According to DFT-r2SCAN, MnPd5Pt2 (space group Pbam) has an absolute value of the spin moment μS at the Mn site (SOC included) of 4.13 μ_B.
At the r2SCAN+U level, SnPtCoO6 (space group P4_2nm, tetragonal) shows an absolute value of the spin moment μS at the Co site (SOC included) of 2.99 μ_B and an absolute value of the spin moment μS at the Pt site (SOC included) of 0.20 μ_B.
According to DFT-r2SCAN, Pu2NaF8 (space group P-1, triclinic) has an absolute value of the spin moment μS at the Pu site (SOC included) of 3.86 μ_B and a total spin magnetization with SOC of 8.69 μB per formula unit.
According to DFT-r2SCAN, Ir3Ni5 (space group Cmmm, orthorhombic) has an absolute value of the spin moment μS at the Ir site (SOC included) of 0.13 μ_B and a total spin magnetization with SOC of 1.82 μB per formula unit.
According to r2SCAN+rVV10, KOsH2Br8 (space group P-1) has an absolute value of the spin moment μS at the Os site (SOC included) of 1.58 μ_B.
According to DFT-r2SCAN, SnCrSe2 (space group R-3m, rhombohedral) has an absolute value of the spin moment μS at the Cr site (SOC included) of 2.78 μ_B.
According to r2SCAN+U, TlMn(BO3)2 (space group P-1) has an absolute value of the spin moment μS at the Mn site (SOC included) of 3.39 μ_B.
According to DFT-r2SCAN, ZnPt4Co (space group P4/mmm, tetragonal) has an absolute value of the spin moment μS at the Co site (SOC included) of 2.23 μ_B and a total spin magnetization with SOC of 2.72 μB per formula unit.
At the DFT-r2SCAN level, Ga3IrRh2Ti3 (space group P-62m, hexagonal) shows an absolute value of the spin moment μS at the Ti site (SOC included) of 0.39 μ_B and a total spin magnetization with SOC of 0.53 μB per formula unit.
At the r2SCAN+U level, WCrMg2O6 (space group P2_1/c, monoclinic) shows an absolute value of the spin moment μS at the Cr site (SOC included) of 2.48 μ_B, an absolute value of the spin moment μS at the W site (SOC included) of 0.44 μ_B and a total spin magnetization with SOC of 3.97 μB per formula unit.
According to r2SCAN+U, WKF6 (space group P-1, triclinic) has an absolute value of the spin moment μS at the W site (SOC included) of 0.43 μ_B and a total spin magnetization with SOC of 0.96 μB per formula unit.
According to DFT-r2SCAN, CsPuH2F6 (space group C2/c) has an absolute value of the spin moment μS at the Pu site (SOC included) of 4.29 μ_B.
According to r2SCAN+rVV10, ReCs2I6 (space group Fm-3m, cubic) has an absolute value of the spin moment μS at the Re site (SOC included) of 2.06 μ_B.
According to DFT-r2SCAN, Ba2CmIrO6 (space group Fm-3m, cubic) has a magnitude of the Cm spin magnetic moment with spin-orbit coupling of 5.91 μ_B, an absolute value of the spin moment μS at the Ir site (SOC included) of 0.68 μ_B and a total spin magnetization with SOC of 4.99 μB per formula unit.
According to DFT-r2SCAN, Ir3Ni (space group I4/mmm, tetragonal) has an absolute value of the spin moment μS at the Ni site (SOC included) of 0.70 μ_B, an absolute value of the spin moment μS at the Ir site (SOC included) of 0.19 μ_B and a total spin magnetization with SOC of 1.21 μB per formula unit.
At the r2SCAN+rVV10 level, Rb2LiPuCl6 (space group Fm-3m) shows an absolute value of the spin moment μS at the Pu site (SOC included) of 4.50 μ_B.
At the DFT-r2SCAN level, Ir2NiFe (space group I-4m2, tetragonal) shows an absolute value of the spin moment μS at the Fe site (SOC included) of 3.14 μ_B, an absolute value of the spin moment μS at the Ni site (SOC included) of 0.59 μ_B, an absolute value of the spin moment μS at the Ir site (SOC included) of 0.20 μ_B and a total spin magnetization with SOC of 3.96 μB per formula unit.
At the DFT-r2SCAN level, LiYbC2N4 (space group Pbcn, orthorhombic) shows an absolute value of the spin moment μS at the Yb site (SOC included) of 0.77 μ_B and a total spin magnetization with SOC of 0.91 μB per formula unit.
At the DFT-r2SCAN level, Pa3Eu4O12 (space group P1, triclinic) shows an absolute value of the spin moment μS at the Eu site (SOC included) of 6.42 μ_B and a total spin magnetization with SOC of 26.88 μB per formula unit.
At the r2SCAN+rVV10 level, PuAgKS3 (space group P2_1/m, monoclinic) shows an absolute value of the spin moment μS at the Pu site (SOC included) of 3.82 μ_B.
According to r2SCAN+U+rVV10, PuCu2Cl8 (space group P-1, triclinic) has an absolute value of the spin moment μS at the Cu site (SOC included) of 0.57 μ_B, an absolute value of the spin moment μS at the Pu site (SOC included) of 3.61 μ_B and a total spin magnetization with SOC of 1.86 μB per formula unit.
At the DFT-r2SCAN level, VIrPdS4 (space group Imma, orthorhombic) shows an absolute value of the spin moment μS at the V site (SOC included) of 1.58 μ_B and a total spin magnetization with SOC of 1.67 μB per formula unit.
According to DFT-r2SCAN, RuCsIO6 (space group P312, trigonal) has an absolute value of the spin moment μS at the Ru site (SOC included) of 1.14 μ_B and a total spin magnetization with SOC of 2.00 μB per formula unit.
At the DFT-r2SCAN level, Pt8PdCo2 (space group C2/m, monoclinic) shows an absolute value of the spin moment μS at the Co site (SOC included) of 2.27 μ_B, an absolute value of the spin moment μS at the Pd site (SOC included) of 0.15 μ_B, an absolute value of the spin moment μS at the Pt site (SOC included) of 0.24 μ_B and a total spin magnetization with SOC of 6.36 μB per formula unit.